Computed values

a dielectric-dependent hybrid with spin–orbit coupling run on β-Al0.5Ga1.5O3/β-AlGaO3, coherently strained to (010)-oriented β-Al0.25Ga1.75O3 finished: Ec(β-AlGaO3) - Ec(β-Al0.5Ga1.5O3) = 0.608 eV, calculated band gap Eg of β-Al0.5Ga1.5O3 = 5.513 eV, calculated band gap Eg of β-AlGaO3 = 6.194 eV
HSE06 with spin–orbit coupling run on Al0.9375Ga0.0625As0.125Sb0.875/Al0.8125Ga0.1875Sb, coherently strained to (001)-oriented InAs finished: Ec(Al0.8125Ga0.1875Sb) - Ec(Al0.9375Ga0.0625As0.125Sb0.875) = 0.002 eV, Ev(Al0.9375Ga0.0625As0.125Sb0.875) - Ev(Al0.8125Ga0.1875Sb) = -0.140 eV, calculated band gap Eg of Al0.9375Ga0.0625As0.125Sb0.875 = 1.473 eV, calculated band gap Eg of Al0.8125Ga0.1875Sb = 1.335 eV
a dielectric-dependent hybrid with spin–orbit coupling run on β-Al0.25Ga1.75O3/β-Al0.25In0.25Ga1.5O3, coherently strained to (010)-oriented β-Al0.25In0.25Ga1.5O3 finished: Ec(β-Al0.25In0.25Ga1.5O3) - Ec(β-Al0.25Ga1.75O3) = -0.208 eV, calculated band gap Eg of β-Al0.25Ga1.75O3 = 5.118 eV, calculated band gap Eg of β-Al0.25In0.25Ga1.5O3 = 4.944 eV
HSE06 with spin–orbit coupling run on InAs0.8125Sb0.1875/InAs0.9375Sb0.0625, coherently strained to (110)-oriented InAs finished: Ec(InAs0.9375Sb0.0625) - Ec(InAs0.8125Sb0.1875) = -0.080 eV, Ev(InAs0.8125Sb0.1875) - Ev(InAs0.9375Sb0.0625) = 0.164 eV, calculated band gap Eg of InAs0.8125Sb0.1875 = 0.136 eV, calculated band gap Eg of InAs0.9375Sb0.0625 = 0.221 eV
a dielectric-dependent hybrid with spin–orbit coupling run on BaTiO3/PbTiO3, coherently strained to (001)-oriented PbTiO3 (remark: this method failed a lab check: barrier for electrons) finished: Ec(PbTiO3) - Ec(BaTiO3) = 0.110 eV
HSE06 with spin–orbit coupling run on In0.3125Al0.6875P/AlAs0.25P0.75, coherently strained to (001)-oriented GaAs finished: Ec(AlAs0.25P0.75) - Ec(In0.3125Al0.6875P) = -0.199 eV, Ev(In0.3125Al0.6875P) - Ev(AlAs0.25P0.75) = -0.018 eV, calculated band gap Eg of In0.3125Al0.6875P = 2.087 eV, calculated band gap Eg of AlAs0.25P0.75 = 1.870 eV
HSE06 with spin–orbit coupling run on AlAs0.5625Sb0.4375/In0.25Al0.75As, coherently strained to (001)-oriented InP finished: Ec(In0.25Al0.75As) - Ec(AlAs0.5625Sb0.4375) = -0.066 eV, Ev(AlAs0.5625Sb0.4375) - Ev(In0.25Al0.75As) = 0.267 eV, calculated band gap Eg of AlAs0.5625Sb0.4375 = 1.553 eV, calculated band gap Eg of In0.25Al0.75As = 1.753 eV
HSE06 with spin–orbit coupling run on In0.4375Al0.5625As/GaAs0.3125Sb0.6875, coherently strained to (110)-oriented InP finished: Ec(GaAs0.3125Sb0.6875) - Ec(In0.4375Al0.5625As) = 0.082 eV, Ev(In0.4375Al0.5625As) - Ev(GaAs0.3125Sb0.6875) = -0.886 eV, calculated band gap Eg of In0.4375Al0.5625As = 1.497 eV, calculated band gap Eg of GaAs0.3125Sb0.6875 = 0.693 eV